* tetragonal Pt2CrV [P4/mmm], periodic 1/1 multilayer: MACE-MPA-0 (machine-learned potential) volume 14.3 Å³ per atom
* cubic PbW3 [Pm-3n]: optPBE-vdW volume 17.8 Å³ per atom
* hexagonal AgBaSb [P63/mmc]: r2SCAN elastic constant C44 25.53 GPa, Poisson's ratio (Hill average) 0.231, longitudinal speed of sound in a polycrystal 3.579 km/s, transverse speed of sound in a polycrystal 2.118 km/s, elastic Debye temperature 220.4 K
* Mo2BC2 [Imm2]: PBEsol calculated band gap 0.00 eV
* ZnPbSeTe, free-standing 2D crystal, two monolayers stacked with a 180° twist, selenium over hollow sites: rVV10 (remark: doubtful) ionization potential 5.37 eV
* MnCo3Al4 [P4/mmm]: PET-OMat-S (machine-learned potential) energy of formation -0.53 eV per atom
* tetragonal MoReB2 [I-4m2], periodic 1/1 multilayer: PBEsol density of states within about 0.4 eV of the Fermi level 0.452 states/eV per atom
* orthorhombic YLaAs2Te2 [Pmc21], periodic 1/1 multilayer: PBEsol volume 26.0 Å³ per atom